DFT results

* L12 Cu3Pd, at p = 3 GPa: GGA-PBEsol density of states within about 0.2 eV of the Fermi level 0.379 states/eV per atom, mean Fermi velocity 6.971 10⁵ m/s